1. non-crystalline In-Zn oxide of metal composition In:Zn = 1:2, O atom (bonded to 1 In and 3 Zn at 1.96 to 2.17 Å), defect-free, quenched sample 6: r²SCAN (remark: such values missed their lab check; a learned potential made the glass) ¹⁷O quadrupole coupling C_Q (eQV_zz/h) -1.18 MHz, EFG tensor asymmetry 0.47
2. Zr(N(CH3)2)4·N2H4 reactant complex preceding gas-phase protolysis to Zr(N(CH3)2)3(NH2NH) + HN(CH3)2, singlet: ωB97X-D3(BJ) hydrogen–nitrogen distance for the bond that the reaction forms 2.24 Å, Mayer bond index of the H-N bond that the reaction creates 0.00
3. hexagonal La2O3 (P-3m1), F on O's site next to Hf on La's site, charge +2, on the O site with 6 La at 2.73 Å, atom: Hf with 6 O at 2.04 to 2.20 Å, part of the defect: r²SCAN ground-state Bader charge of Hf 2.58 e
4. 4H-carborundum, Ta dopant on a C site (Ta_C), 4H polytype, quasi-cubic (k) C site, charge +2, 1 unpaired electron, Ta relaxed off the site: GGA-PBEsol (remark: from a small supercell, whose images affect the defect strongly) d(Ta–Si) for the 4th closest Si atom among the neighbours of Ta and of its initial site 2.66 Å, stretching constant k(Ta–Si) for the 4th nearest Si among atoms neighboring Ta or its starting site 5.2 eV/Å²
5. (10-10)-oriented β-Si3N4 with 4.5 NH2 and 4.5 NH surface species per nm², band of the symmetric N-H stretch of hydrogen-bonded NH2 bonded to Si (4 modes per cell) at the reacting site before the step N-H* + Hf(NMe2)4 → N-Hf(NMe2)3* + HNMe2, 1.3 nm² cell: r2SCAN+rVV10 (remark: such values missed their lab check in r2SCAN+rVV10; rough for a hydrogen-bonded group) Morse-estimated fundamental ν01 3256 cm-1
6. oxygen vacancy near the HfO2/Ge(001) interface, 0.2 Å into the amorphous HfO2 from interface 2, the lower (001) face of Ge against HfO2, at a site bonded to 2 Ge + 1 Hf: TASK (remark: one site in one model; one charge is only metastable; includes a wider rearrangement of the stack; the carrier is trapped on other atoms nearby; the same calculation in HSE06 missed its lab check) Et − Ev (+1/0), Ge -1.43 eV
7. reaction SiH4* + Cl* → SiH3* + HCl* on Si-terminated NbSi2(10-12) precovered with 9.1 Cl per nm², 1.53 nm² cell: rev-vdW-DF2 (remark: this method missed its lab check on clean surfaces' barriers; the layer has a lower arrangement that the search missed; the barrier may be too high, as the path starts above the reactants' lowest state; the surface itself rearranges; the layer rearranges into a higher form than its reference, and a lower one may exist; the search may have missed a lower arrangement of the layer; may include a further rebuilding of the surface; it binds differently on the clean surface; the clean surface's value is doubtful) transition-state energy relative to that on the clean surface, both referenced to the gas phase 2.34 eV
8. reaction Ru(hfac)2(CO)2* → Ru(hfac)2(CO)* + CO* on Ru(0001) precovered with 13.2 Al per nm², 1.59 nm² cell, hfac: hexafluoroacetylacetonate: r2SCAN+rVV10//rev-vdW-DF2 (remark: the same calculation in rev-vdW-DF2 missed its lab check on clean surfaces' barriers; the surface itself rearranges; the search may have missed a lower arrangement of the layer; it binds differently on the clean surface) transition-state energy relative to that on the clean surface, both referenced to the gas phase 0.89 eV
9. bare Mo(110), surface Mo atom (bonded to 10 Mo, and to C of the adsorbate; 0.1 Å above the adsorbate-free surface's top heavy atom) beside intact adsorbed CF2, coverage 0.89 per nm²: r2SCAN ΔSCF on r2SCAN+rVV10 geometries (remark: its lab check passed, but had no case like this; at best metastable, as a reacted form is lower) EB(Mo 3d5/2) (EF = 0, calibrated to one experimental line) 227.67 eV, ΔEB(Mo 3d5/2) relative to the substrate line -0.22 eV, initial-state term of ΔEB(Mo 3d5/2) relative to the substrate line -0.17 eV, final-state relaxation term in BE(Mo 3d5/2) − BE(substrate Mo 3d5/2) -0.05 eV
10. amorphous In-Ga-Zn oxide (In:Ga:Zn = 1:2:1), O atom (bonded to 1 In, 2 Ga and 1 Zn; 3.51 Å from the defect) at an O vacancy (charge 0; the missing O was bonded to 1 In and 2 Zn; nearest metals Zn at 1.6 Å, In at 1.6 Å, Zn at 1.9 Å, Ga at 3.4 Å and Ga at 3.6 Å): r²SCAN (remark: not checked against measurements; a learned potential made the glass; with the core hole its sign may differ) initial-state contribution to the O 1s binding energy shift from the average over O atoms in the defect-free film 0.04 eV, initial-state O 1s core-level shift (CLS) from the same atom's binding energy in the pristine structure -0.17 eV
11. amorphous multicomponent oxide with In, Ga and Zn cations in a mole ratio of 5:1:6, O atom (bonded to 2 In and 2 Zn; 3.08 Å from the defect) at an O vacancy holding one H (charge +1; as H on metal; the missing O was bonded to 2 In and 2 Zn; nearest metals In at 1.8 Å, In at 2.1 Å, Zn at 2.4 Å, Zn at 2.7 Å and Zn at 2.9 Å): LAK on r2SCAN geometries (remark: such values missed their lab check; a learned potential made the glass; includes a lasting rearrangement of the glass) ¹⁷O quadrupole coupling C_Q (eQV_zz/h) -2.33 MHz
12. C (Fd-3m), Be on C's site next to O on C's site, net spin 1 μB at charge +1 and 0 μB at charge 0: DD-r2SCAN (remark: such barriers missed their lab check, and real ones can be far lower) Marcus barrier for hole capture in charge state 0 0.03 eV